Computed values

Task: estimate the transition-state theory on RPBE//r2SCAN+rVV10 result for the etch step (*O)2SiCl2 + HCl(g) + H2O(g) → (*O)SiCl3 + *OH + H2O(g) (HCl breaking the Si-O back bond, with H2O as the proton's relay) on α-quartz SiO2(0001) surface with 9.7 geminal OH groups per nm² (1.44 nm² cell) (remark: r2SCAN+rVV10 missed its lab check on barriers; a lower path may exist; a proton is already shared or passed in the adsorbed state).
Answer: base-10 logarithm of the first-order rate constant in s⁻¹ for reaction of the adsorbed reactant at 25 °C -35.9 and base-10 logarithm of the first-order rate constant in s⁻¹ for reaction of the adsorbed reactant at 250 °C -15.7